Calculated properties

*CH2NH2 → *CHNH2 + *H over Mo(321) by harmonic transition-state theory on rev-vdW-DF2 (remark: this method missed its lab check on barriers) → log10 of the forward rate coefficient in s⁻¹ at 200 °C 6.1, log10 of the forward rate coefficient in s⁻¹ at 300 °C 7.2, log10 of the forward rate coefficient in s⁻¹ at 400 °C 8.0, common logarithm of the rate constant of the back reaction in s⁻¹ per site, at 300 °C and unit coverages 5.1
conversion of surface-bound CH3NC(CH3)(O)NCH3 to Me-amd and atomic oxygen adsorbates on ruthenium (10-15), Me-amd: N,N'-dimethylacetamidinate by harmonic transition-state theory on optB88-vdW//rev-vdW-DF2 (remark: the same calculation in rev-vdW-DF2 missed its lab check on barriers) → log10 of the forward rate coefficient in s⁻¹ at 200 °C 9.0, log10 of the forward rate coefficient in s⁻¹ at 300 °C 9.8, log10 of the forward rate coefficient in s⁻¹ at 400 °C 10.4, common logarithm of the rate constant of the back reaction in s⁻¹ per site, at 300 °C and unit coverages -5.3
bond scission in SiHF3* yielding SiHF2* + F* on hexagonal MoSi2(10-11) terminated by Si atoms by harmonic transition-state theory on RPBE//rev-vdW-DF2 → log10 of the forward rate coefficient in s⁻¹ at 200 °C -1.4, log10 of the forward rate coefficient in s⁻¹ at 300 °C 0.8, log10 of the forward rate coefficient in s⁻¹ at 400 °C 2.4, log10 of the reactive sticking coefficient at 300 °C -15.2
splitting of chemisorbed SiHBr2 into adsorbed SiHBr and a bromine adatom on Si-terminated TaSi2(10-12) by harmonic transition-state theory on rev-vdW-DF2 (remark: this method missed its lab check on barriers; no saddle was found on the path) → log10 of the forward rate coefficient in s⁻¹ at 200 °C 12.9, log10 of the forward rate coefficient in s⁻¹ at 300 °C 13.1, log10 of the forward rate coefficient in s⁻¹ at 400 °C 13.1